First-principles data

At the r2SCAN meta-GGA level, a neutral V_{Mg} center (site 1 of 3) in Mg₂ZrPt₃ in P-3m1 (36-atom supercell, referenced to the pure elements) shows a defect formation energy of 2.87 eV.